DFT results

[RPBE//r²SCAN+rVV10] aminated monoclinic HfO2(001), with 3.8 bridging NH2 and 3.8 bridging OH per nm², etch step *Hf + *OH + HF(g) → *Hf-F + H2O(g) (HF turning OH into H2O), 1.06 nm² cell (remark: not checked against measurements; other bonds change too; the surface is metastable, as it has a lower form): reverse barrier (from the adsorbed products) = 0.26 eV, overall barrier (largest rise from any state to a later one, desorption included) = 0.24 eV
[ωB97M-V//r²SCAN+rVV10] clean (-111) facet of m-ZrO2, etch step *OH + *OH → *O + H2O(g) (H2O forming from OH and a neighbouring OH; once the site has reacted with 2 HBr), 1.33 nm² cell (remark: not checked against measurements; a higher saddle may lie on the way; the initial surface may have a lower form; the saddle covers only a later part of the step; the saddle covers only part of the step): reverse barrier (from the adsorbed products) = 0.48 eV
[HSE06-D3(BJ)//r²SCAN+rVV10] (101) surface of α-cristobalite SiO2 with a single-silanol density of 4.9 nm⁻², etch step (*O)Si(CH3)3 + HF(g) + NH3(g) → *OH + NH3(g) + SiF(CH3)3(g) (HF breaking the last Si-O back bond, with NH3 as the proton's relay), 1.63 nm² cell (remark: r2SCAN+rVV10 missed its lab check on barriers; a higher saddle may lie on the way; a lower path may exist; other bonds change too; the saddle covers only a later part of the step; the saddle covers only part of the step): reverse barrier (from the adsorbed products) = 0.95 eV
[HISS] SiO2 on Si0.75Ge0.25(001) pseudomorphic to Si, Si dangling bond (backed by two Si and one Ge, a centre of the Pb family) near the interface, 0.9 Å into the Si0.75Ge0.25 from interface 1, total charge +1, reaction: Si-H + H in a bond of the channel → bare Si + H2 (remark: one path at one site in one model; the same calculation in HSE06 missed its lab check): reverse barrier = 0.62 eV
[r²SCAN+rVV10] silicon dangling bond back-bonded to three nitrogen atoms near the interface of Si3N4 on polar Al0.25Ga0.75N faces, 1.0 Å into the amorphous Si3N4 from interface 2, the N face, (000-1), of Al0.25Ga0.75N against Si3N4, total charge 0, reaction: Si• + H2 → Si-H + H (remark: one path at one site in one model; the products have a lower arrangement; not checked against measurements): reverse barrier = 0.14 eV, reaction energy (final less initial state) = 0.43 eV
[RPBE] SiO2/Si(001) interface, Si dangling bond (backed by three Si, a model of the Pb1 centre) near the interface, 0.6 Å into the Si from interface 2, total charge 0, reaction: Si-H + H2O → Si-OH + H2 (remark: one path at one site in one model; the products have a lower arrangement; not checked against measurements): reverse barrier = 1.48 eV, reaction energy (final less initial state) = -0.07 eV
[HISS] a Si dangling bond (backed by three C) near the interface of SiO2 on the polar faces of 4H-SiC (model 3), 0.6 Å into the 4H-SiC from interface 1, the Si face, (0001), of 4H-SiC against SiO2, total charge +1, reaction: Si-H + H on an anion → bare Si + H2 (remark: one path at one site in one model; the same calculation in HSE06 missed its lab check): reverse barrier = 0.53 eV
[r²SCAN+rVV10] hydroxylated (0001) surface of α-Al2O3 with a bridging OH density of 15.3 nm⁻², reaction O-H* + ZrCl4 → O-ZrCl3* + HCl (first ligand exchange), 1.37 nm² cell (remark: this method missed its lab check on barriers; other bonds change too): reverse barrier (from the adsorbed products) = 0.84 eV
[DFT-r2SCAN] a C dangling bond (backed by three Si) near the interface of Al2O3 on 4H-SiC(0001), 1.0 Å into the 4H-SiC from interface 2, the C face, (000-1), of 4H-SiC against Al2O3, total charge 0, reaction: C-H → bare C + H in a nearby bond (remark: one path at one site in one model; the products have a lower arrangement; the same calculation in HSE06 missed its lab check): reverse barrier = 1.37 eV, reaction energy (final less initial state) = 1.65 eV
[RPBE//r²SCAN+rVV10] GaN(0001), with three Cl for every four top Ga atoms, etch step *GaCl2 + *N + HF(g) + HF(g) → *GaCl2-F + *N-H + HF(g) (HF splitting its H-F bond over GaCl2 and N, with a second HF as the proton's relay), 1.05 nm² cell (remark: not checked against measurements; a higher saddle may lie on the way; other bonds change too; the polar slab has an unscreened field; the product isn't quite the equation's; the saddle covers only a later part of the step; the saddle covers only part of the step): reverse barrier (from an intermediate) = 0.79 eV
[r²SCAN+rVV10] F/Si(100)-(2×1) with F-Si-Si-F dimers, etch step (*Si)CF3 + HF(g) → *SiF + CHF3(g) (HF breaking the last C-Si back bond; once the site has reacted with 2 F2; C in place of the reacting Si atom), 1.18 nm² cell (remark: this method missed its lab check on barriers; may include the relief of strain in an etched pit): reverse barrier (from the adsorbed products) = 3.29 eV
[r²SCAN+rVV10] otherwise H-saturated Si(001)(2×1), reaction SiH3* → SiH* + H2(g) (elimination from an adsorbed fragment; the group's H leaves with one of its own H atoms) at the two atoms of one dimer (Ge-SiH3 and Ge-H), 2.36 nm² cell (remark: not checked against measurements; other bonds change too): reverse barrier (from the adsorbed products) = 0.21 eV
[r²SCAN+rVV10] Ga3≡N• dangling bond near the Al2SiO5/GaN(0001) interface, 1.1 Å into the GaN from interface 2, the N face, (000-1), of GaN against Al2SiO5, total charge 0, reaction: N• + H2 → N-H + H (remark: one path at one site in one model; a doubtful saddle; no saddle lies above both ends; the released atom ends up bonded, not free; not checked against measurements): reverse barrier = 0.73 eV
[HSE06-D3(BJ)//r²SCAN+rVV10 with a ωB97M-V cluster correction] β-phase Si3N4 (0001) surface functionalized with NH2 at 6.0 groups/nm² and NH at 6.0 groups/nm², etch step (*N)2(*NH)Zr(NH2) + HF(g) → (*N)2(*NH)ZrF + NH3(g) (HF replacing NH2; Zr in place of the reacting Si atom; the site also has a dative bond to *NH), 1.50 nm² cell (remark: r2SCAN+rVV10 missed its lab check on barriers; a barrierless path may exist; a higher saddle may lie on the way; the saddle covers only a later part of the step; the saddle covers only part of the step; the saddle may be that of another motion): reverse barrier (from the adsorbed products) = 0.23 eV
[ωB97M-V//r²SCAN+rVV10] fluorinated anatase TiO2(101), with 5.2 terminal F and 5.2 bridging F per nm², etch step *TiF2 + *O + HF(g) + H2O(g) → *TiF2-F + *O-H + H2O(g) (HF splitting its H-F bond over TiF2 and O, with H2O as the proton's relay), 1.16 nm² cell (remark: not checked against measurements; a higher saddle may lie on the way; the product is barely a minimum; the saddle covers only a later part of the step; the saddle covers only part of the step): reverse barrier (from the adsorbed products) = 0.03 eV
[DFT-r2SCAN] host-network oxygen near the interface of a-InGaZnO4 covered by a-SiO2, 5.6 Å into the amorphous SiO2 from interface 2, total charge +1, reaction: among the atoms of O-H, a step that breaks O-H and forms O-H (remark: one path at one site in one model; a more direct path may be much lower; the end is hardly a minimum; not checked against measurements): reverse barrier = 0.03 eV